Relaxed structures from a DFT study of these cases:
- Rh in place of one Si atom in the top plane of the Si-terminated hexagonal MoSi2(10-11) surface
- Rh in place of one Si atom 0.6 Å below the Si-terminated hexagonal MoSi2(10-11) surface
- Rh in place of one Si atom 2.7 Å below the Si-terminated hexagonal MoSi2(10-11) surface
- Rh in place of one Si atom 4.5 Å below the Si-terminated hexagonal MoSi2(10-11) surface

They can include metastable forms, forms that only their symmetry keeps from distorting, and reference structures, such as a clean host or a free molecule. Many lattices were held, and may come from another functional. Learned potentials proposed many of the starting structures, and made any amorphous part.

A slab (18 Mo, 1 Rh and 39 Si atoms), relaxed in rev-vdW-DF2 with the first 18 atoms held:
58
Lattice="8.0505 0 0 -2.6412 8.8361 0 0 0 23.8" pbc="T T F"
Si 4.406 2.539 5.5
Si 6.859 3.272 5.518
Si 3.085 6.957 5.5
Si 5.538 7.69 5.518
Si 1.932 0.578 6.096
Si 0.611 4.996 6.096
Mo 4.406 0.114 6.648
Si 6.879 0.835 6.639
Mo 3.085 4.532 6.648
Si 5.559 5.253 6.639
Mo 0.622 2.592 7.217
Mo -0.699 7.01 7.217
Si 3.085 2.107 7.795
Mo 5.548 2.862 7.786
Si 1.764 6.525 7.795
Mo 4.228 7.28 7.786
Si 0.632 0.189 8.338
Si -0.689 4.607 8.338
Si 5.499 0.481 8.893
Si 1.747 4.175 8.875
Si 4.175 4.896 8.898
Si 0.428 8.592 8.872
Si 7.31 2.184 9.505
Si 5.987 6.601 9.498
Mo 1.731 1.717 10.068
Si 4.203 2.442 10.05
Mo 0.407 6.136 10.069
Si 2.881 6.861 10.052
Mo 5.985 4.208 10.604
Mo 4.654 8.625 10.608
Mo 4.181 0.039 11.187
Si 0.408 3.706 11.228
Mo 2.862 4.465 11.191
Si -0.921 8.128 11.204
Si 5.951 1.772 11.75
Si 4.639 6.187 11.74
Si 0.332 1.34 12.321
Si -0.978 5.78 12.304
Si 2.792 2.109 12.386
Si 1.508 6.495 12.394
Si 4.588 3.803 13.048
Si 3.274 8.248 13.043
Mo 7.054 3.324 13.356
Mo 5.733 7.737 13.356
Si 0.141 8.465 13.518
Si 1.45 4.06 13.62
Mo 4.571 1.365 14.061
Mo 3.338 5.784 14.105
Mo 1.417 1.649 14.526
Mo 0.09 6.051 14.52
Si 5.791 5.341 14.734
Si 7.076 0.964 14.868
Si 3.194 3.357 15.238
Si 1.884 7.765 15.171
Si 5.803 2.953 15.727
Si 4.507 7.505 15.729
Si -1.19 8.032 15.729
Rh -0.019 3.509 15.876

A slab (18 Mo, 1 Rh and 39 Si atoms), relaxed in rev-vdW-DF2 with the first 18 atoms held:
58
Lattice="8.0505 0 0 -2.6412 8.8361 0 0 0 23.8" pbc="T T F"
Si 4.406 2.539 5.5
Si 6.859 3.272 5.518
Si 3.085 6.957 5.5
Si 5.538 7.69 5.518
Si 1.932 0.578 6.096
Si 0.611 4.996 6.096
Mo 4.406 0.114 6.648
Si 6.879 0.835 6.639
Mo 3.085 4.532 6.648
Si 5.559 5.253 6.639
Mo 0.622 2.592 7.217
Mo -0.699 7.01 7.217
Si 3.085 2.107 7.795
Mo 5.548 2.862 7.786
Si 1.764 6.525 7.795
Mo 4.228 7.28 7.786
Si 0.632 0.189 8.338
Si -0.689 4.607 8.338
Si 5.499 0.484 8.895
Si 1.746 4.17 8.88
Si 4.178 4.895 8.898
Si 0.428 8.595 8.867
Si 7.309 2.191 9.51
Si 5.989 6.599 9.497
Si 2.882 6.856 10.048
Mo 1.725 1.717 10.07
Si 4.203 2.444 10.055
Mo 0.414 6.133 10.075
Mo 5.987 4.212 10.599
Mo 4.653 8.622 10.613
Mo 4.182 0.043 11.175
Si 0.406 3.718 11.248
Mo 2.869 4.453 11.205
Si -0.919 8.123 11.203
Si 5.943 1.789 11.744
Si 4.647 6.179 11.744
Si 0.333 1.353 12.317
Si -0.984 5.756 12.327
Si 2.793 2.098 12.392
Si 1.472 6.497 12.39
Si 3.271 8.239 13
Si 4.532 3.789 13.141
Mo 7.045 3.317 13.378
Mo -2.313 7.749 13.354
Si 0.136 8.454 13.504
Si 1.533 4.038 13.657
Mo 4.579 1.327 14.044
Mo 3.302 5.864 14.018
Mo 1.402 1.644 14.544
Mo 0.081 6.052 14.549
Si 7.059 0.953 14.741
Si 5.723 5.331 14.801
Si 1.887 7.786 15.15
Rh 3.342 3.43 15.386
Si 4.518 7.49 15.693
Si -1.176 8.054 15.732
Si 5.667 2.999 15.767
Si 0.105 3.577 15.764

A slab (18 Mo, 1 Rh and 39 Si atoms), relaxed in rev-vdW-DF2 with the first 18 atoms held:
58
Lattice="8.0505 0 0 -2.6412 8.8361 0 0 0 23.8" pbc="T T F"
Si 4.406 2.539 5.5
Si 6.859 3.272 5.518
Si 3.085 6.957 5.5
Si 5.538 7.69 5.518
Si 1.932 0.578 6.096
Si 0.611 4.996 6.096
Mo 4.406 0.114 6.648
Si 6.879 0.835 6.639
Mo 3.085 4.532 6.648
Si 5.559 5.253 6.639
Mo 0.622 2.592 7.217
Mo -0.699 7.01 7.217
Si 3.085 2.107 7.795
Mo 5.548 2.862 7.786
Si 1.764 6.525 7.795
Mo 4.228 7.28 7.786
Si 0.632 0.189 8.338
Si -0.689 4.607 8.338
Si 5.493 0.479 8.89
Si 1.746 4.172 8.867
Si 4.171 4.898 8.902
Si 0.425 8.595 8.86
Si 7.283 2.177 9.532
Si 5.974 6.582 9.516
Mo 1.723 1.723 10.055
Si 4.217 2.431 10.066
Mo 0.414 6.132 10.074
Si 2.877 6.862 10.055
Mo 5.963 4.205 10.612
Mo 4.665 8.616 10.611
Mo 4.12 0.06 11.159
Si 0.381 3.706 11.205
Mo 2.849 4.458 11.181
Si -0.916 8.104 11.194
Si 5.941 1.657 11.839
Si 4.55 6.264 11.805
Si 0.325 1.328 12.32
Si -0.949 5.764 12.303
Si 2.769 2.125 12.376
Si 1.562 6.588 12.428
Si 4.58 3.818 13.013
Rh 3.359 8.295 13.199
Mo 7.037 3.318 13.371
Mo -2.187 7.682 13.382
Si 1.432 4.074 13.5
Si 0.173 8.519 13.473
Mo 3.272 5.703 14.093
Mo 4.506 1.474 14.153
Mo 1.397 1.666 14.527
Mo 0.065 6.069 14.564
Si 7.046 1.065 14.803
Si 5.747 5.31 14.778
Si 1.84 7.81 15.121
Si 3.157 3.416 15.158
Si 4.356 7.555 15.54
Si 0.131 3.63 15.745
Si -1.185 8.112 15.7
Si 5.817 3.063 15.766

A slab (18 Mo, 1 Rh and 39 Si atoms), relaxed in rev-vdW-DF2 with the first 18 atoms held:
58
Lattice="8.0505 0 0 -2.6412 8.8361 0 0 0 23.8" pbc="T T F"
Si 4.406 2.539 5.5
Si 6.859 3.272 5.518
Si 3.085 6.957 5.5
Si 5.538 7.69 5.518
Si 1.932 0.578 6.096
Si 0.611 4.996 6.096
Mo 4.406 0.114 6.648
Si 6.879 0.835 6.639
Mo 3.085 4.532 6.648
Si 5.559 5.253 6.639
Mo 0.622 2.592 7.217
Mo -0.699 7.01 7.217
Si 3.085 2.107 7.795
Mo 5.548 2.862 7.786
Si 1.764 6.525 7.795
Mo 4.228 7.28 7.786
Si 0.632 0.189 8.338
Si -0.689 4.607 8.338
Si 5.516 0.487 8.896
Si 4.133 4.907 8.885
Si 0.436 8.589 8.855
Si 1.68 4.152 8.965
Si 5.964 6.595 9.499
Si 7.339 2.213 9.55
Si 4.216 2.41 10.04
Mo 0.397 6.197 10.037
Si 2.882 6.862 10.046
Mo 1.794 1.662 10.053
Mo 5.863 4.207 10.598
Mo 4.643 8.622 10.629
Mo 4.162 0.03 11.191
Rh 0.378 3.673 11.221
Mo 2.923 4.472 11.195
Si -0.939 8.105 11.225
Si 4.652 6.199 11.737
Si 5.941 1.761 11.752
Si 0.307 1.42 12.298
Si -0.937 5.673 12.29
Si 2.755 2.074 12.385
Si 1.462 6.485 12.375
Si 4.521 3.792 13.042
Si 3.237 8.216 13.027
Mo 6.915 3.281 13.447
Mo 5.693 7.715 13.381
Si 1.379 4.029 13.47
Si 0.105 8.449 13.535
Mo 4.562 1.35 14.099
Mo 3.24 5.765 14.071
Mo 1.368 1.6 14.543
Mo 0.063 6.045 14.55
Si 7.025 0.898 14.772
Si 5.72 5.318 14.756
Si 3.138 3.332 15.146
Si 1.865 7.75 15.176
Si 0.093 3.602 15.744
Si 4.468 7.452 15.736
Si 5.754 3.034 15.8
Si -1.221 8.008 15.761
